Relaxed structures from a DFT study of the reaction MoO2Cl* → MoOCl* + O* on Si-terminated Mo3Si(110) precovered with 8.9 O per nm²

They can include metastable forms and reference structures, such as a clean host or a free molecule. Learned potentials proposed many of the starting structures, and made any amorphous part.

A slab (Mo48O12Si24), relaxed in rev-vdW-DF2 with the first 32 atoms held:
84
Lattice="11.9807 0 0 -3.9936 11.2955 0 0 0 22.5" pbc="T T F"
Si 5.99 0 6
Si 9.984 1.412 6
Si 1.997 2.824 6
Si 5.99 4.236 6
Si -1.997 5.648 6
Si 1.997 7.06 6
Si 5.99 8.472 6
Si -1.997 9.884 6
Mo 0.499 0.706 6.865
Mo 3.494 0.706 6.865
Mo -0.499 3.53 6.865
Mo 8.486 3.53 6.865
Mo 4.493 6.354 6.865
Mo 7.488 6.354 6.865
Mo 0.499 9.178 6.865
Mo 3.494 9.178 6.865
Mo 7.987 0.706 7.729
Mo 5.99 2.118 7.729
Mo 3.994 3.53 7.729
Mo 1.997 4.942 7.729
Mo 0 6.354 7.729
Mo -1.997 7.766 7.729
Mo 7.987 9.178 7.729
Mo 5.99 10.589 7.729
Mo 1.498 2.118 8.594
Mo 10.483 2.118 8.594
Mo 6.489 4.942 8.594
Mo 9.485 4.942 8.594
Mo 2.496 7.766 8.594
Mo 5.491 7.766 8.594
Mo -1.498 10.589 8.594
Mo 1.498 10.589 8.594
Si 11.941 0.004 9.441
Si 4.031 1.41 9.471
Si 7.979 2.81 9.451
Si -0.026 4.223 9.457
Si 3.99 5.639 9.458
Si 7.993 7.083 9.457
Si 0.025 8.489 9.481
Si 3.965 9.884 9.457
Mo 9.425 0.635 10.32
Mo 5.487 3.463 10.329
Mo 1.442 6.285 10.326
Mo -1.472 6.424 10.316
Mo 6.529 9.229 10.301
Mo 6.51 0.729 10.367
Mo 2.578 3.567 10.35
Mo -2.55 9.141 10.354
Mo 1.981 0.717 11.006
Mo 0.019 2.131 11.132
Mo 8.026 4.992 11.126
Mo 4.003 7.774 11.102
Mo 9.899 3.486 11.181
Mo 6.003 6.364 11.156
Mo -0.064 10.58 11.165
Mo 1.999 9.16 11.312
Mo 0.425 4.809 12.086
Mo -0.496 7.9 12.136
Mo 4.506 10.462 12.112
Mo 4.531 2.129 12.232
Mo 7.514 2.189 12.177
Mo 3.528 4.819 12.153
Mo 8.55 7.841 12.198
Mo 7.433 10.549 12.185
Si 10.161 1.291 12.69
Si 6.082 4.366 12.698
Si 5.967 8.329 12.716
Si -1.871 5.646 12.756
Si 2.015 6.769 12.769
Si 2.097 11.252 12.839
O 0.571 3.002 13.131
O -0.701 9.773 13.077
Si 1.969 2.078 13.206
O 9.327 2.622 13.221
O 1.364 8.246 13.212
Si -2.063 10.712 13.222
O 7.523 0.454 13.555
O 4.807 0.609 13.588
O 6.153 2.974 13.61
O 3.197 3.155 13.565
O -1.991 7.133 13.57
O -3.278 9.614 13.57
O 5.893 9.739 13.615
O 1.905 0.751 14.246
